First-principles data

With DFT-LDA, we obtain for PbMoCSn (P3m1) (remark: doubtful: it includes the strain energy of another functional's geometry) an E_f of 0.8 eV per atom. Calculations on MnCoNi4Al4 (P4mm) with SevenNet-0 (machine-learned potential) yield an E_f of -0.5 eV per atom. With DFT-LDA, we obtain for Ag3Bi (Pm-3m) an E_f of 0.1 eV per atom. With DFT (r2SCAN), we obtain for MnNiSe2 (R-3m) (remark: doubtful: it includes the strain energy of another functional's geometry) an E_f of -0.4 eV per atom. With DFT (PBE), we obtain for Hf2GeO6 (P-3m1) (remark: doubtful: it includes the strain energy of another functional's geometry) an E_f of -2.6 eV per atom. Calculations on PtLiSi (F-43m) with DFT (r2SCAN) yield an E_f of -0.6 eV per atom. With DFT-LDA, we obtain for RuNi2AgAl4 (P4/mmm) an E_f of -0.5 eV per atom. Calculations on Nd3Mn2Ga5Sn4 (Immm) with DFT (PBE) yield an E_f of -0.4 eV per atom. Calculations on HfSi5N8 (I-4) with DFT (PBE) (remark: doubtful: it includes the strain energy of another functional's geometry) yield an E_f of -0.9 eV per atom. Experiment gives HgO (P3221) a formation enthalpy of -89.54 kJ/mol, or -0.464 eV/atom (red hexagonal). Calculations on hexagonal HgO with SevenNet-l3i5 (machine-learned potential) (remark: doubtful: it includes the strain energy of another functional's geometry) yield an E_f of -0.3 eV per atom. With DFT (PBEsol), we obtain for Pb2SnTiO6 (Imm2) an E_f of -1.9 eV per atom. In the lab, GeS2 (phase not stated) shows a formation enthalpy of -125.4 kJ/mol (298 K). With r2SCAN+rVV10, we obtain for GeS2 (P4_2/nmc) (remark: doubtful: it includes the strain energy of another functional's geometry) an E_f of -0.4 eV per atom.